Simulation summary

- BaPt2InSn (P21/m, monoclinic): DFT (r2SCAN) 5p-projected electron count per Ba site in the occupied bands 6.0, barycentre of the filled part of the Ba 5p band referenced to the Fermi energy -13.53 eV, 5d-projected electron count per Pt site in the occupied bands 9.2, barycentre of the filled part of the Pt 5d band referenced to the Fermi energy -3.14 eV, 5s-projected electron count per In site in the occupied bands 1.3, barycentre of the filled part of the In 5s band referenced to the Fermi energy -5.48 eV
- Sc2MgGa3 (Fmmm, orthorhombic): DFT (r2SCAN) 3d-projected electron count per Sc site in the occupied bands 2.0, barycentre of the filled part of the Sc 3d band referenced to the Fermi energy -1.55 eV, 4s-projected electron count per Ga site in the occupied bands 1.1, barycentre of the filled part of the Ga 4s band referenced to the Fermi energy -6.84 eV, 4p-projected electron count per Ga site in the occupied bands 2.6, barycentre of the filled part of the Ga 4p band referenced to the Fermi energy -2.92 eV
- Na2AgPbF6 (R3, rhombohedral): DFT (r2SCAN) 4d-projected electron count per Ag site in the occupied bands 9.7, barycentre of the filled part of the Ag 4d band referenced to the Fermi energy -1.62 eV, 6s-projected electron count per Pb site in the occupied bands 1.6, barycentre of the filled part of the Pb 6s band referenced to the Fermi energy -5.68 eV, 6p-projected electron count per Pb site in the occupied bands 0.7, barycentre of the filled part of the Pb 6p band referenced to the Fermi energy -4.62 eV
- MgZrIn6 (P4/mmm, tetragonal): DFT (r2SCAN) 4d-projected electron count per Zr site in the occupied bands 3.2, barycentre of the filled part of the Zr 4d band referenced to the Fermi energy -1.76 eV, 5s-projected electron count per In site in the occupied bands 1.2, barycentre of the filled part of the In 5s band referenced to the Fermi energy -5.39 eV, 5p-projected electron count per In site in the occupied bands 2.1, barycentre of the filled part of the In 5p band referenced to the Fermi energy -3.49 eV
- Tl3UCl6 (P21/c, monoclinic): r2SCAN+U 3p-projected electron count per Cl site in the occupied bands 5.4, chlorine 3p band centre (filled states only, valence band top at zero) -4.06 eV
- Sr3Y2UP6 (C2/m, monoclinic): r2SCAN+rVV10 4d-projected electron count per Y site in the occupied bands 1.9, 6d-projected electron count per U site in the occupied bands 3.0, 5f-projected electron count per U site in the occupied bands 2.7, uranium 5f band centre (filled states only, valence band top at zero) -0.59 eV, 3p-projected electron count per P site in the occupied bands 4.2, phosphorus 3p band centre (filled states only, valence band top at zero) -1.28 eV
- Sr2Rh3Si (R-3m, rhombohedral): DFT (r2SCAN) 4d-projected electron count per Rh site in the occupied bands 8.7, barycentre of the filled part of the Rh 4d band referenced to the Fermi energy -2.05 eV, 3p-projected electron count per Si site in the occupied bands 3.1, barycentre of the filled part of the Si 3p band referenced to the Fermi energy -3.23 eV
- EuPtGa (Pnma, orthorhombic): DFT (r2SCAN) 5d-projected electron count per Eu site in the occupied bands 1.8, barycentre of the filled part of the Eu 5d band referenced to the Fermi energy -3.12 eV, 4f-projected electron count per Eu site in the occupied bands 6.8, barycentre of the filled part of the Eu 4f band referenced to the Fermi energy -0.39 eV, 5d-projected electron count per Pt site in the occupied bands 9.0, barycentre of the filled part of the Pt 5d band referenced to the Fermi energy -3.38 eV
- La2PdPt4Sb3 (P-4m2, tetragonal): DFT (r2SCAN) 5d-projected electron count per La site in the occupied bands 2.1, barycentre of the filled part of the La 5d band referenced to the Fermi energy -2.65 eV, 4f-projected electron count per La site in the occupied bands 0.2, barycentre of the filled part of the La 4f band referenced to the Fermi energy -1.91 eV, 4d-projected electron count per Pd site in the occupied bands 9.4, barycentre of the filled part of the Pd 4d band referenced to the Fermi energy -2.43 eV
- Sr2AgGe2 (C2/m, monoclinic): DFT (r2SCAN) 4d-projected electron count per Ag site in the occupied bands 9.8, barycentre of the filled part of the Ag 4d band referenced to the Fermi energy -5.01 eV, 4s-projected electron count per Ge site in the occupied bands 1.6, barycentre of the filled part of the Ge 4s band referenced to the Fermi energy -8.12 eV, 4p-projected electron count per Ge site in the occupied bands 3.6, barycentre of the filled part of the Ge 4p band referenced to the Fermi energy -1.85 eV
- Pd2Cu4Au5 (P-1, triclinic): DFT (r2SCAN) 4d-projected electron count per Pd site in the occupied bands 9.5, barycentre of the filled part of the Pd 4d band referenced to the Fermi energy -2.49 eV, 3d-projected electron count per Cu site in the occupied bands 9.8, barycentre of the filled part of the Cu 3d band referenced to the Fermi energy -2.37 eV, 5d-projected electron count per Au site in the occupied bands 9.7, barycentre of the filled part of the Au 5d band referenced to the Fermi energy -4.59 eV
- BiHP4O12 (P-1): DFT (r2SCAN) 3p-projected electron count per P site in the occupied bands 1.1, phosphorus 3p band centre (filled states only, valence band top at zero) -5.92 eV, 2p-projected electron count per O site in the occupied bands 5.0, oxygen 2p band centre (filled states only, valence band top at zero) -3.09 eV
- NiAuSn6 (R-3, rhombohedral): DFT (r2SCAN) 5p-projected electron count per Sn site in the occupied bands 2.4, barycentre of the filled part of the Sn 5p band referenced to the Fermi energy -3.17 eV
- BiTi8O7 (Cmmm): DFT (r2SCAN) 6s-projected electron count per Bi site in the occupied bands 1.7, barycentre of the filled part of the Bi 6s band referenced to the Fermi energy -12.25 eV, 6p-projected electron count per Bi site in the occupied bands 3.6, barycentre of the filled part of the Bi 6p band referenced to the Fermi energy -3.60 eV, 3d-projected electron count per Ti site in the occupied bands 2.6, barycentre of the filled part of the Ti 3d band referenced to the Fermi energy -3.01 eV
- La5Si2As (I4/mcm, tetragonal): DFT (r2SCAN) 4s-projected electron count per As site in the occupied bands 1.5, barycentre of the filled part of the As 4s band referenced to the Fermi energy -10.74 eV, 4p-projected electron count per As site in the occupied bands 3.8, barycentre of the filled part of the As 4p band referenced to the Fermi energy -2.87 eV
- Ca6Co5O15 (C2, monoclinic): r2SCAN+U 3d-projected electron count per Co site in the occupied bands 7.0, cobalt 3d band centre (filled states only, valence band top at zero) -2.99 eV, 2p-projected electron count per O site in the occupied bands 5.1, oxygen 2p band centre (filled states only, valence band top at zero) -2.72 eV
- C4H10N4S2 (P21/c): r2SCAN+rVV10 3p-projected electron count per S site in the occupied bands 4.3, sulfur 3p band centre (filled states only, valence band top at zero) -1.64 eV
- KLuO2 (R-3m): DFT (r2SCAN) 2p-projected electron count per O site in the occupied bands 5.0, oxygen 2p band centre (filled states only, valence band top at zero) -1.71 eV
- TlBi3O4Cl2 (Amm2, orthorhombic): r2SCAN+rVV10 6s-projected electron count per Tl site in the occupied bands 1.9, thallium 6s band centre (filled states only, valence band top at zero) -2.84 eV, 6p-projected electron count per Tl site in the occupied bands 0.7, thallium 6p band centre (filled states only, valence band top at zero) -3.05 eV, 6s-projected electron count per Bi site in the occupied bands 1.7, bismuth 6s band centre (filled states only, valence band top at zero) -8.88 eV
- Mg3In4Sn (C2/m, monoclinic): DFT (r2SCAN) 5p-projected electron count per Sn site in the occupied bands 3.3, barycentre of the filled part of the Sn 5p band referenced to the Fermi energy -2.97 eV
- CdHfO3 (Pnma): DFT (r2SCAN) 4d-projected electron count per Cd site in the occupied bands 10, cadmium 4d band centre (filled states only, valence band top at zero) -6.30 eV, 5d-projected electron count per Hf site in the occupied bands 1.7, hafnium 5d band centre (filled states only, valence band top at zero) -2.97 eV, 2p-projected electron count per O site in the occupied bands 5.1, oxygen 2p band centre (filled states only, valence band top at zero) -1.82 eV
- Zr5GaSb2 (I4/mcm, tetragonal): DFT (r2SCAN) 4d-projected electron count per Zr site in the occupied bands 3.2, barycentre of the filled part of the Zr 4d band referenced to the Fermi energy -1.71 eV, 4s-projected electron count per Ga site in the occupied bands 1.1, barycentre of the filled part of the Ga 4s band referenced to the Fermi energy -6.71 eV, 4p-projected electron count per Ga site in the occupied bands 2.4, barycentre of the filled part of the Ga 4p band referenced to the Fermi energy -2.43 eV
- TiCr2Mn3 (P4/mmm, tetragonal): DFT (r2SCAN) 3d-projected electron count per Ti site in the occupied bands 3.0, barycentre of the filled part of the Ti 3d band referenced to the Fermi energy -1.70 eV, 3d-projected electron count per Cr site in the occupied bands 5.1, barycentre of the filled part of the Cr 3d band referenced to the Fermi energy -2.77 eV, 3d-projected electron count per Mn site in the occupied bands 5.6, barycentre of the filled part of the Mn 3d band referenced to the Fermi energy -3.06 eV
- La3Ni2Cu4 (C2/m, monoclinic): DFT (r2SCAN) 3d-projected electron count per Cu site in the occupied bands 9.7, barycentre of the filled part of the Cu 3d band referenced to the Fermi energy -3.24 eV
- WMn2P12 (C2/c, monoclinic): DFT (r2SCAN) 5d-projected electron count per W site in the occupied bands 5.2, tungsten 5d band centre (filled states only, valence band top at zero) -2.83 eV, 3d-projected electron count per Mn site in the occupied bands 6.2, manganese 3d band centre (filled states only, valence band top at zero) -1.81 eV, 3p-projected electron count per P site in the occupied bands 3.4, phosphorus 3p band centre (filled states only, valence band top at zero) -4.86 eV
- MnFe4B2P (I4/mcm): DFT (r2SCAN) 3d-projected electron count per Mn site in the occupied bands 5.8, barycentre of the filled part of the Mn 3d band referenced to the Fermi energy -2.76 eV, 3d-projected electron count per Fe site in the occupied bands 6.8, barycentre of the filled part of the Fe 3d band referenced to the Fermi energy -2.93 eV, 2p-projected electron count per B site in the occupied bands 2.8, barycentre of the filled part of the B 2p band referenced to the Fermi energy -5.02 eV
- CaSnRuO6 (P-31c, trigonal): DFT (r2SCAN) 5s-projected electron count per Sn site in the occupied bands 0.6, barycentre of the filled part of the Sn 5s band referenced to the Fermi energy -6.32 eV, 5p-projected electron count per Sn site in the occupied bands 0.8, barycentre of the filled part of the Sn 5p band referenced to the Fermi energy -4.25 eV, 4d-projected electron count per Ru site in the occupied bands 5.4, barycentre of the filled part of the Ru 4d band referenced to the Fermi energy -4.64 eV
- Pd3Pt3Cu2 (Pmmm, orthorhombic): DFT (r2SCAN) 4d-projected electron count per Pd site in the occupied bands 9.3, barycentre of the filled part of the Pd 4d band referenced to the Fermi energy -2.95 eV, 5d-projected electron count per Pt site in the occupied bands 9.0, barycentre of the filled part of the Pt 5d band referenced to the Fermi energy -3.16 eV, 3d-projected electron count per Cu site in the occupied bands 9.7, barycentre of the filled part of the Cu 3d band referenced to the Fermi energy -2.25 eV
- AgAu14Ga (Amm2, orthorhombic): DFT (r2SCAN) 4d-projected electron count per Ag site in the occupied bands 9.8, barycentre of the filled part of the Ag 4d band referenced to the Fermi energy -4.89 eV, 5d-projected electron count per Au site in the occupied bands 9.8, barycentre of the filled part of the Au 5d band referenced to the Fermi energy -4.36 eV, 4s-projected electron count per Ga site in the occupied bands 1.5, barycentre of the filled part of the Ga 4s band referenced to the Fermi energy -6.41 eV
- LaCo2SnN (Cmcm, orthorhombic): DFT (r2SCAN) 5s-projected electron count per Sn site in the occupied bands 1.4, barycentre of the filled part of the Sn 5s band referenced to the Fermi energy -8.14 eV, 5p-projected electron count per Sn site in the occupied bands 3.0, barycentre of the filled part of the Sn 5p band referenced to the Fermi energy -3.11 eV, 2p-projected electron count per N site in the occupied bands 4.0, barycentre of the filled part of the N 2p band referenced to the Fermi energy -4.86 eV
- Ag3PtRh3O8 (C2/m, monoclinic): DFT (r2SCAN) 2p-projected electron count per O site in the occupied bands 4.9, oxygen 2p band centre (filled states only, valence band top at zero) -4.95 eV
- Ba2GaGeTe5 (Cmc21, orthorhombic): r2SCAN+rVV10 5p-projected electron count per Ba site in the occupied bands 6.0, barycentre of the filled part of the Ba 5p band referenced to the Fermi energy -12.96 eV, 4s-projected electron count per Ga site in the occupied bands 1.2, barycentre of the filled part of the Ga 4s band referenced to the Fermi energy -6.66 eV, 4p-projected electron count per Ga site in the occupied bands 1.9, 4s-projected electron count per Ge site in the occupied bands 1.8